When UPtP2 (P4/nmm, tetragonal) is calculated with DFT-PBEsol, the calculated electronic band gap is 0.00 eV.

We ran PBEsol+SOC on Hf2CAs (P63/mmc) (+2% biaxial strain in the (0001) plane) and found that its calculated electronic band gap is 0.00 eV.

We ran evGW0@PBEsol on Ba2ZrGeO6 (P4/mmm, tetragonal) and found that its calculated electronic band gap is 5.05 eV.

When WRhNi2 (I4/mmm, tetragonal) (under biaxial strain of -1% in the (100) plane) is calculated with DFT-HSE06, the calculated electronic band gap is 0.00 eV.

When Pb4HgSeTe4 (I4/mmm, tetragonal) is calculated with SCAN+rVV10 (remark: doubtful: the gap is so narrow that the bands may be crossed or inverted), the calculated electronic band gap is 0.10 eV.

We ran DFT-HSE06 on K3In2Br5 (I4/mmm) (-2.4% biaxial strain in the (100) plane) and found that its calculated electronic band gap is 2.15 eV.

When Nb6Pd7 (R-3m) is calculated with DFT-r2SCAN, the calculated electronic band gap is 0.00 eV.

When KIn2TiCl6 (R3) (-3% uniaxial strain along [1-100]) is calculated with PBEsol+DMFT, the calculated electronic band gap is 0.74 eV.